First-principles data

At the an optimally tuned hybrid with spin-orbit coupling level, ordered Mg0.8Cd0.2Se (space group P3m1) shows a computed band gap of 3.35 eV.
At the HSE06 hybrid DFT level, Ag4Hg3Sn2Se9 (space group P1) shows a computed band gap of 0.62 eV.
According to an optimally tuned hybrid with spin-orbit coupling, Ag2O3 (space group Fdd2) has a computed band gap of 1.23 eV.
At the r2SCAN meta-GGA level, Zr15PdSi16 (space group C2) shows a computed band gap of 0.00 eV.
According to HSE06 hybrid DFT, ordered Mg0.8Zn0.2Se (space group R3m) has a computed band gap of 2.97 eV.
At the HSE06 hybrid DFT level, ordered Mg0.5Hg0.5O (space group R-3m) shows a computed band gap of 3.21 eV.
According to r2SCAN meta-GGA, Co5Al4Si (space group P4/mmm) has a computed band gap of 0.00 eV.
As measured, Cd2Ta2O7 (Fd-3m) has a band gap of 3.35 eV. At the r2SCAN meta-GGA level, Cd2Ta2O7 (space group C2/m) shows a computed band gap of 3.75 eV.
At the GW (G0W0 from r2SCAN) level, layered perovskite NaLaTiO4 (start: r²SCAN) shows a computed band gap of 4.83 eV.
According to HSE06 hybrid DFT, Cs8K8Pb15RuCl48 (space group P-1) has a computed band gap of 2.71 eV.
According to HSE06 hybrid DFT, PdAl7Ru8O32 (space group P-1) has a computed band gap of 0.12 eV.
At the HSE06 hybrid DFT level, åkermanite-type Ba2MnGe2O7 shows a computed band gap of 3.48 eV.